{"compound": "cubic antiperovskite Ca3GeO", "space_group": "#221", "method": "DFT (r2SCAN)", "shear modulus of elasticity [GPa]": 55.6, "E [GPa]": 130, "Poisson ratio (ν)": 0.17, "mass density [g/cm³]": 3.33, "K [GPa]": 64.6, "universal elastic anisotropy index": 0.01}
{"compound": "monoclinic Ba2SrUAs4", "space_group": "#10", "method": "hybrid DFT (HSE06)", "calculated band-gap energy [eV]": 0.00}
{"compound": "trigonal Ti8Si2C3N3", "space_group": "#164", "method": "DFT (r2SCAN)", "V_zz(Si) [×10²¹ V/m²]": -8.15, "EFG asymmetry parameter η at the Si site": 0.00}
{"compound": "monoclinic Co3(PO4)4", "space_group": "#14", "method": "r²SCAN+U", "ΔE_hull [meV per atom]": 179, "mass density [g/cm³]": 3.21}
{"compound": "monoclinic C16H14Br2CuN2O4", "space_group": "#15", "method": "r²SCAN+rVV10", "electron occupation of the 2p subshell per carbon atom": 2.7, "centre of gravity of the occupied C 2p states with respect to the top of the valence band [eV]": -5.88, "electron occupation of the 2p subshell per oxygen atom": 4.4, "centre of gravity of the occupied O 2p states with respect to the top of the valence band [eV]": -4.59, "electron occupation of the 4p subshell per bromine atom": 5.0, "centre of gravity of the occupied Br 4p states with respect to the top of the valence band [eV]": -3.34}
{"compound": "monoclinic Sr3Pt2Ge4", "space_group": "#12", "method": "DFT (r2SCAN)", "Im ε_inter at ħω = 0.5 eV": 27, "Im ε_inter at ħω = 0.75 eV": 29, "Im ε_inter at ħω = 1 eV": 24, "Im ε_inter at ħω = 1.25 eV": 29, "Im ε_inter at ħω = 1.5 eV": 18, "Im ε_inter at ħω = 2 eV": 12}
{"compound": "hexagonal Ti3Nb3GeSi2", "space_group": "#189", "method": "DFT (r2SCAN)", "plasma energy [eV]": 2.13, "root-mean-square Fermi velocity [×10⁵ m/s]": 2.23, "ρ_0 × λ [×10⁻¹⁶ Ω m²]": 25.4, "min. plasma freq. [eV]": 1.94, "plasma frequency along the direction where it is highest [eV]": 2.22, "resistivity scaling figure of merit ρλ for the best axis [×10⁻¹⁶ Ω m²]": 23.3}
{"compound": "tetragonal ZnFeSnO4", "space_group": "#91", "method": "r²SCAN+U", "electron occupation of the 5p subshell per tin atom": 0.9, "centre of gravity of the occupied Sn 5p states with respect to the top of the valence band [eV]": -5.71, "electron occupation of the 2p subshell per oxygen atom": 5.2, "centre of gravity of the occupied O 2p states with respect to the top of the valence band [eV]": -4.28}